Computed values

Crystal & Method & z(Nb) − z(top atoms of clean surface) [angstrom] & off-site displacement of Nb [angstrom] & Distance between Nb and the closest Ti atom [angstrom] & Distance between Nb and the closest Si atom [angstrom] & Bader charge on Nb [e] & max. host atom displacement [angstrom] \\
\hline
Nb-substituted Ti5Si3(0001) (one Si replaced in the terminating Si/Ti plane) & rev-vdW-DF2 & 0.09 & 0.11 & 2.54 & 2.99 & -0.81 & 0.23 \\